r²SCAN gives a (118) slab of W₂GdTlO₈ (I4̄) (remark: perhaps lowered by a distortion) a surface formation energy of 0.38 J m-2.
r²SCAN gives a (001) slab of Ti₂₆La₄N₃₉ (C2/m) a surface formation energy of 1.04 J m-2.
r²SCAN gives a (0001) slab of CoRe (P6̄m2) a surface formation energy of 2.70 J m-2.
r²SCAN predicts that a (213̄0) slab of BeRu₇Ti₆ (R3̄) has a surface formation energy of 2.90 J m-2.